First-principles data

orthorhombic KMnNaS3 in Cmcm | HSE06 | calculated energy gap 0.00 eV
BaGe2Te4 in I4/m | r2SCAN+rVV10 | calculated energy gap 0.00 eV
tetragonal CrGaO6Ru in P42nm | HSE06 | calculated energy gap 1.89 eV
monoclinic K2N4O12Pd in P21/c | HSE06 | calculated energy gap 4.06 eV
tetragonal AgLa2Sn in P4/mmm | r2SCAN | calculated energy gap 0.00 eV
monoclinic O5PaRb5 in C2/c | HSE06 | calculated energy gap 3.06 eV
Cd4SF6 in P42/nmc | HSE06 | calculated energy gap 3.37 eV
rhombohedral AmF2O2 in R-3m | HSE06 | calculated energy gap 4.36 eV
trigonal N4O2Ti9 in P-3c1 | HSE06 | calculated energy gap 0.00 eV
monoclinic manganese telluride (MnTe) in P21/m | HSE06 | calculated energy gap 1.32 eV [expt.: MnTe (B8, P63/mmc): optical gap 1.3 eV]
Ag2SnTe3 in Cc | HSE06 | calculated energy gap 0.41 eV [expt.: Ag2SnTe3 (phase not stated): band gap 0.08 eV (thermal gap, transport)]
cubic Am3Ba4NaO12 in Im-3m | r2SCAN | calculated energy gap 1.39 eV
triclinic CoF12Ta2 in P-1 | HSE06 | calculated energy gap 5.08 eV
C14H6S4 in C2/c | HSE06 | calculated energy gap 2.84 eV
hexagonal Hf6NiSb2 in P-62m | r2SCAN | calculated energy gap 0.00 eV
LaAg8Ga4 in I4/mmm | r2SCAN | calculated energy gap 0.00 eV
monoclinic Ac2CeRb3Te6 in C2/m | HSE06 | calculated energy gap 2.42 eV
CsPaAs2 in R-3m | HSE06 | calculated energy gap 1.88 eV
trigonal Cl9Cs3Na2Pu in P-3m1 | HSE06 | calculated energy gap 1.50 eV
Ta3WMo4 in P4/mmm | r2SCAN | calculated energy gap 0.00 eV
monoclinic N4NpSr4 in C2/m | HSE06 | calculated energy gap 0.13 eV
triclinic C9H12ClCuN5O6 in P-1 | HSE06 | calculated energy gap 3.64 eV
cubic AuRhScZn in F-43m | r2SCAN | calculated energy gap 0.00 eV
orthorhombic C7H5Cl2NO2 in P212121 | r2SCAN+rVV10 | calculated energy gap 3.87 eV
orthorhombic Br2Cl2Pu in Cmmm | HSE06 | calculated energy gap 2.12 eV
tvalchrelidzeite (AsHg3S3Sb) | HSE06 | calculated energy gap 1.97 eV
orthorhombic S3ScU in Cmcm | HSE06 | calculated energy gap 0.16 eV
monoclinic In2NaPaTe4 in P2/m | r2SCAN+rVV10 | calculated energy gap 0.00 eV
trigonal Ag2GaInO4 in P-3m1 | HSE06 | calculated energy gap 1.75 eV
orthorhombic S4SrTm2 in Pnma | HSE06 (remark: 4f levels left out) | calculated energy gap 2.73 eV
FeGa(BO3)2 in R-3 | HSE06 | calculated energy gap 3.70 eV
rhombohedral Ac2F4S in R-3m | r2SCAN | calculated energy gap 4.71 eV